| Crystal | Case | Functional | Remark | Silicon self-interstitial formation energy [eV] |
|---|---|---|---|---|
| Si self-diffusion along the Σ9 (221)[1-10] symmetric tilt grain boundary in diamond-cubic Si | charge 0 | DD-PBE0 | not checked against measurements | 2.71 |